Calculated properties

When a N-on-O substitution (NO) in monoclinic zirconium oxide (charge 0, spin 1/2, on the O site with 3 Zr at a mean 2.09 Å, about C1 symmetry, nucleus: O with 4 Zr at 2.16 to 2.27 Å, 2.99 Å from the atom with the most spin, mean of 2 alike) is calculated with PBEsol on HSE06 geometries (remark: this charge is never the stable one), the ¹⁷O hyperfine coupling (Axx + Ayy + Azz)/3 is -3.26 MHz, the anisotropic part b of the ¹⁷O hyperfine interaction (A∥ = a_iso + 2b) is -2.58 MHz, the eQV_zz/h at the ¹⁷O nucleus is -0.80 MHz and the Voronoi spin population of the atom is 0.017 electrons.
We ran PBEsol on HSE06 geometries on a pair made of H at an interstitial site and an O self-interstitial (H_i–O_i) in hafnium zirconate in No. 7 (polar orthorhombic phase, Hf and Zr in alternate (001) planes, charge 0, spin 1/2, about C1 symmetry, nucleus: O with 2 O at 2.05 to 2.30 Å, 2 Hf at 2.08 to 2.13 Å and 1 Zr at 2.23 Å, part of the defect and with the most spin) (remark: this charge is never the stable one) and found that its ¹⁷O hyperfine coupling (Axx + Ayy + Azz)/3 is -35.5 MHz, its anisotropic part b of the ¹⁷O hyperfine interaction (A∥ = a_iso + 2b) is -78.3 MHz, its eQV_zz/h at the ¹⁷O nucleus is -6.88 MHz and its Voronoi spin population of the atom is 0.495 electrons.
We ran r²SCAN on HSE06 geometries on a pair made of a C-on-O substitution and a Ga-on-Si substitution (CO–GaSi) in alpha-quartz silicon(IV) oxide (charge 0, spin 1/2, about C1 symmetry, nucleus: O with 2 Si at 1.60 to 1.61 Å, 2.86 Å from the atom with the most spin) (remark: in a test radical the isotropic part was over 25% off the all-electron value) and found that its ¹⁷O hyperfine coupling (Axx + Ayy + Azz)/3 is -11.4 MHz and its anisotropic part b of the ¹⁷O hyperfine interaction (A∥ = a_iso + 2b) is -2.41 MHz.
When Mo at an interstitial site (Mo_i) in baddeleyite-type hafnium dioxide (charge +1, spin 1/2, about C1 symmetry, nucleus: O with 4 Hf at 2.15 to 2.40 Å and 1 Mo at 2.20 Å, 2.2 Å from the atom with the most spin) is calculated with r²SCAN on HSE06 geometries (remark: in a test radical the isotropic part was over 25% off the all-electron value), the ¹⁷O hyperfine coupling (Axx + Ayy + Azz)/3 is -2.85 MHz and the anisotropic part b of the ¹⁷O hyperfine interaction (A∥ = a_iso + 2b) is -2.40 MHz.
We ran DD-PBE0 on HSE06 geometries on a Ga-on-Sn substitution (GaSn) in tetragonal rutile tin(IV) oxide (charge 0, spin 1/2, about C2v symmetry, nucleus: O with 2 Sn at 2.19 Å and 1 Ga at 2.20 Å, with the most spin) and found that its ¹⁷O hyperfine coupling (Axx + Ayy + Azz)/3 is -50.1 MHz, its anisotropic part b of the ¹⁷O hyperfine interaction (A∥ = a_iso + 2b) is -131 MHz, its eQV_zz/h at the ¹⁷O nucleus is -13.1 MHz and its Voronoi spin population of the atom is 0.894 electrons.
When a vacancy of O in θ-Al2O3 in C2/m (charge +1, spin 1/2, on the O site with 3 Al at a mean 1.83 Å, about Cs symmetry, nucleus: O with 4 Al at 1.84 to 1.99 Å, 4.19 Å from the atom with the most spin) is calculated with PBEsol on HSE06 geometries (remark: this charge is never the stable one), the ¹⁷O hyperfine coupling (Axx + Ayy + Azz)/3 is -23.7 MHz, the anisotropic part b of the ¹⁷O hyperfine interaction (A∥ = a_iso + 2b) is -3.16 MHz, the eQV_zz/h at the ¹⁷O nucleus is -1.71 MHz and the Voronoi spin population of the atom is 0.027 electrons.
When an oxygen–titanium divacancy (VO–VTi) in rutile (titanium(IV) oxide) (charge -1, spin 1/2, about C1 symmetry, nucleus: O with 3 Ti at 1.95 to 1.98 Å, 2.45 Å from the atom with the most spin) is calculated with DD-PBE0 on HSE06 geometries (remark: this charge is never the stable one), the ¹⁷O hyperfine coupling (Axx + Ayy + Azz)/3 is -21.0 MHz, the anisotropic part b of the ¹⁷O hyperfine interaction (A∥ = a_iso + 2b) is -21.6 MHz, the eQV_zz/h at the ¹⁷O nucleus is 1.58 MHz and the Voronoi spin population of the atom is 0.130 electrons.
When a vacant O site (VO) in hexagonal lanthanum(III) oxide (charge -1, spin 1/2, on the O site with 6 La at a mean 2.73 Å, about C3v symmetry, nucleus: O with 4 La at 2.35 to 2.45 Å, 4.63 Å from the atom with the most spin, mean of 3 alike) is calculated with HSE06 (remark: this charge is never the stable one; the defect's images may have set the spin's place), the ¹⁷O hyperfine coupling (Axx + Ayy + Azz)/3 is -1.89 MHz, the anisotropic part b of the ¹⁷O hyperfine interaction (A∥ = a_iso + 2b) is -0.21 MHz, the eQV_zz/h at the ¹⁷O nucleus is -0.47 MHz, the EFG asymmetry (Vxx − Vyy)/Vzz is 0.51 and the Voronoi spin population of the atom is 0.003 electrons.
We ran r²SCAN on HSE06 geometries on Co on Ga's site in beta-Ga2O3 in C2/m (charge -1, spin 3/2, on the Ga site with 6 O at a mean 2.00 Å, about Cs symmetry, nucleus: O with 2 Ga at 1.80 to 1.89 Å and 1 Co at 2.05 Å, 2.05 Å from the atom with the most spin, mean of 2 alike) (remark: in a test radical the isotropic part was over 25% off the all-electron value) and found that its ¹⁷O hyperfine coupling (Axx + Ayy + Azz)/3 is -16.3 MHz and its anisotropic part b of the ¹⁷O hyperfine interaction (A∥ = a_iso + 2b) is -2.91 MHz.
We ran DD-PBE0 on HSE06 geometries on Li on Zn's site next to N on O's site in InGaZnO4 in P2/m (Ga and Zn ordered in rows, charge +3, spin 1/2, on the O site with 2 Ga and 2 Zn at a mean 1.99 Å, about C1 symmetry, nucleus: O with 1 N at 1.38 Å and 2 Ga at 2.00 to 2.11 Å, 1.38 Å from the atom with the most spin) and found that its ¹⁷O hyperfine coupling (Axx + Ayy + Azz)/3 is -11.6 MHz, its anisotropic part b of the ¹⁷O hyperfine interaction (A∥ = a_iso + 2b) is -20.1 MHz, its eQV_zz/h at the ¹⁷O nucleus is -12.1 MHz and its Voronoi spin population of the atom is 0.102 electrons.
We ran PBEsol on HSE06 geometries on a pair made of a P-on-Si substitution and O at an interstitial site (P_Si–O_i) in 4H-carborundum (4H polytype, charge 0, spin 1/2, on the hexagonal site of Si, about Cs symmetry, nucleus: O with 1 C at 1.41 Å and 1 P at 1.59 Å, part of the defect, 1.59 Å from the atom with the most spin) (remark: this charge is never the stable one) and found that its ¹⁷O hyperfine coupling (Axx + Ayy + Azz)/3 is -63.6 MHz, its anisotropic part b of the ¹⁷O hyperfine interaction (A∥ = a_iso + 2b) is -1.22 MHz, its eQV_zz/h at the ¹⁷O nucleus is -9.26 MHz and its Voronoi spin population of the atom is 0.016 electrons.
When N on O's site in wurtzite ZnO in P63mc (charge +1, spin 1, about C1 symmetry, nucleus: O with 4 Zn at 1.96 to 1.98 Å, 3.14 Å from the atom with the most spin) is calculated with HSE06 (remark: this charge is never the stable one), the ¹⁷O hyperfine coupling (Axx + Ayy + Azz)/3 is -2.62 MHz, the anisotropic part b of the ¹⁷O hyperfine interaction (A∥ = a_iso + 2b) is -3.09 MHz, the eQV_zz/h at the ¹⁷O nucleus is -0.51 MHz, the EFG asymmetry (Vxx − Vyy)/Vzz is 0.71, the Voronoi spin population of the atom is 0.032 electrons and the PAW-sphere s spin population of the atom is 0.001 electrons.
When a pair made of a Mg-on-In substitution and a vacant In site (MgIn–VIn) in bixbyite indium sesquioxide in No. 206 (charge 0, spin 1, on the In site with 6 O at a mean 2.18 Å and the In site with 6 O at a mean 2.19 Å, about C1 symmetry, nucleus: O with 3 In at 2.06 to 2.15 Å, 3.61 Å from the atom with the most spin) is calculated with PBEsol on HSE06 geometries, the ¹⁷O hyperfine coupling (Axx + Ayy + Azz)/3 is -2.93 MHz, the anisotropic part b of the ¹⁷O hyperfine interaction (A∥ = a_iso + 2b) is -4.90 MHz, the eQV_zz/h at the ¹⁷O nucleus is 5.13 MHz and the Voronoi spin population of the atom is 0.062 electrons.
When a Si antisite on the Hf site (SiHf) in zircon-type hafnium(IV) silicate (charge -1, spin 1/2, about C1 symmetry, nucleus: O with 2 Si at 1.66 to 1.74 Å and 1 Hf at 2.29 Å, 1.74 Å from the atom with the most spin) is calculated with DD-PBE0 on HSE06 geometries, the ¹⁷O hyperfine coupling (Axx + Ayy + Azz)/3 is -66.6 MHz, the anisotropic part b of the ¹⁷O hyperfine interaction (A∥ = a_iso + 2b) is -7.82 MHz, the eQV_zz/h at the ¹⁷O nucleus is -5.02 MHz and the Voronoi spin population of the atom is 0.048 electrons.